First-principles data

We ran SCAN on barium lanthanum nickel arsenide (BaLaNi₂As₂) in P3̄m1, no. 164 and found that its density of states within about 0.2 eV of the Fermi energy is 0.393 states/eV per atom. We ran DFT (PBEsol) on ordered SrZn₂Al₀.₅In₀.₅Si in C2, no. 5 and found that its density of states within about 0.2 eV of the Fermi energy is 0.222 states/eV per atom. We ran optB88-vdW on barium strontium platinum iodide (BaSrPtI) in P2₁/m, no. 11 and found that its density of states within about 0.2 eV of the Fermi energy is 0.389 states/eV per atom. When intermetallic Ti₃MoGa₂ in P4/mmm, no. 123 is calculated with HISS, the density of states within about 0.2 eV of the Fermi energy is 0.353 states/eV per atom. We ran r2SCAN meta-GGA on vanadium indium carbide (V₂InC) in P6₃/mmc, no. 194 and found that its density of states within about 0.2 eV of the Fermi energy is 0.629 states/eV per atom. We ran r2SCAN meta-GGA on VP₄ (vanadium tetraphosphide) in C2/c, no. 15 (-0.8% biaxial strain in the (100) plane) and found that its density of states within about 0.2 eV of the Fermi energy is 0.441 states/eV per atom, its strain energy per atom is 1.495 meV/atom and its average in-plane stress (σxx + σyy)/2 (tensile > 0) is -1.987 GPa. We ran r2SCAN-L on Zr₃S₄Te₂ in P3̄m1, no. 164 and found that its density of states within about 0.2 eV of the Fermi energy is 0.218 states/eV per atom. When L12 PdCu3 in Pm-3m (at 4.5 GPa) is calculated with DFT (PBEsol), the density of states within about 0.2 eV of the Fermi energy is 0.380 states/eV per atom and the ⟨vF⟩ is 6.970 10⁵ m/s. When intermetallic HfPtNiAl in F4̄3m, no. 216 is calculated with HSE06 hybrid DFT, the density of states within about 0.2 eV of the Fermi energy is 0.459 states/eV per atom and the ⟨vF⟩ is 5.433 10⁵ m/s. When silver gold telluride (AgAuTe₂) in P3m1, no. 156 is calculated with r2SCAN meta-GGA, the density of states within about 0.2 eV of the Fermi energy is 0.705 states/eV per atom, the ⟨vF⟩ is 5.461 10⁵ m/s, the direction-averaged Drude plasma frequency is 4.456 eV, the Drude ħω_p (ab-plane component) is 4.641 eV, the Drude plasma energy ħω_p along the c axis is 4.060 eV and the ρ × λ (directional average) is 14.53 10⁻¹⁶ Ω m². When PbSi3 in P-4m2 is calculated with DFT-LDA, the density of states within about 0.2 eV of the Fermi energy is 0.062 states/eV per atom. We ran LDA (VWN) on tantalum silicide (TaSi) in Pnma, no. 62 (+1% uniaxial strain along [001], other dimensions held) and found that its density of states within about 0.2 eV of the Fermi energy is 0.541 states/eV per atom. We ran SG4 on intermetallic TaNb₂Au₃ in P4/mmm, no. 123 (on the lattice of TaNb2Rh3) and found that its density of states within about 0.2 eV of the Fermi energy is 0.638 states/eV per atom. When intermetallic SrLaCdIn in F4̄3m, no. 216 is calculated with LDA+SOC, the density of states within about 0.2 eV of the Fermi energy is 0.650 states/eV per atom and the ⟨vF⟩ is 3.372 10⁵ m/s. We ran MS2 on In₄NAs₃ in Amm2, no. 38 (-0.75% biaxial strain in the (001) plane) and found that its density of states within about 0.2 eV of the Fermi energy is 0.146 states/eV per atom. When intermetallic ZrIrCoAl in F4̄3m, no. 216 (+2.4% biaxial strain in the (001) plane, other dimensions held) is calculated with DFT (PBEsol), the density of states within about 0.2 eV of the Fermi energy is 0.358 states/eV per atom, the ⟨vF⟩ is 3.759 10⁵ m/s, the spin polarisation in the vicinity of the Fermi level is 73.44 %, the largest local spin magnetic moment μ_spin is 0.993 Bohr magnetons, the strain energy per atom is 21.80 meV/atom and the average in-plane stress (σxx + σyy)/2 (tensile > 0) is 9.321 GPa.